Task: estimate the PBE0-D3(BJ)//ωB97X-D3(BJ) result for the reactant complex of the gas-phase protolysis Al(CH3)3 + CH3CH2OH → Al(CH3CH2O)(CH3)2 + CH4 (singlet) (remark: not checked against measurements).
Answer: relative enthalpy at 298 K (vs. separated reactants) -80.3 kJ mol⁻¹